Calculated properties

Task: estimate the r²SCAN+rVV10 result for P2_1/m HfSe3(001) deposited on C2/c VS4(010).
Answer: interfacial work of separation 0.236 J/m², minimum distance across the interface d_min 3.23 angstrom and interface dipole barrier 0.388 eV